First-principles data

one-shot HSE06 on r2SCAN+rVV10 orbitals and geometries gives a free-standing (111) slab of polar orthorhombic (Pca21) ZrO2 with 5 cation layers (P ∥ c, 4 × (O → 2 F) per face, 46 Å² cell) (remark: not checked against measurements; the k-mesh can miss a band edge) an electron affinity (from the bulk band edge, polarization's positive face) of 3.67 eV and an electron affinity (from the bulk band edge, polarization's negative face) of 4.36 eV.
one-shot HSE06 on r2SCAN+rVV10 orbitals and geometries predicts that a free-standing (011) film of 8 cation layers cut from monoclinic (P21/c) Hf0.5Zr0.5O2 (Hf and Zr in alternate planes, with 2 H2O taken up on each face per 38 Å² cell) (remark: not checked against measurements; sensitive to the arrangement of H; the k-mesh can miss a band edge) has an electron affinity (from the bulk band edge, face with the higher vacuum level) of 2.12 eV and an electron affinity (from the bulk band edge, face with the lower vacuum level) of 1.99 eV.
r2SCAN+rVV10 predicts that a free-standing (110) film of 2 cation layers cut from rutile (P42/mnm) TiO2 (bare) (remark: not checked against measurements; the k-mesh can miss a band edge) has an electron affinity (from the bulk band edge, mean of both faces) of 4.93 eV.
one-shot HSE06 on r2SCAN+rVV10 orbitals and geometries predicts that a free-standing (100) film of 7 cation layers cut from monoclinic (P21/c) HfO2 (bare) (remark: not checked against measurements; the k-mesh can miss a band edge) has an electron affinity (from the bulk band edge, face with the higher vacuum level) of 2.91 eV and an electron affinity (from the bulk band edge, face with the lower vacuum level) of 2.67 eV.
one-shot HSE06 on r2SCAN+rVV10 orbitals and geometries predicts that an unsupported w-GaN(0001) film (P6_3mc, 10 cation layers) (OH⁻/H⁺ adsorbed on the positive/negative polar surface, 3 of each per 2×2 supercell of area 35 Å²) (remark: not checked against measurements; sensitive to the arrangement of H; the k-mesh can miss a band edge) has an electron affinity (from the bulk band edge, polarization's positive face) of 4.56 eV and an electron affinity (from the bulk band edge, polarization's negative face) of 1.48 eV.